Compound & Symmetry & System & Functional & Remark & Result \\
\hline
rhombohedral barium titanium oxide & R3m, No. 160 & rhodium incorporated on the barium sublattice & G0W0 from r²SCAN + r²SCAN relaxation energies & less sure for a partly filled d or f shell; a charge may not be stable; the host's gap is unsure; not converged with the cell's size; not checked against measurements & (+1/0) CTL above the VBM 2.54 eV \\
Al8SbAs7 & F-43m & Na on Al's site, an ordered alloy, on the 16e site with 4 As neighbours at a mean 2.48 Å & HSE06 & - & (-1/-2) CTL above the VBM 0.68 eV; (-1/-2) CTL below the CBM 0.98 eV \\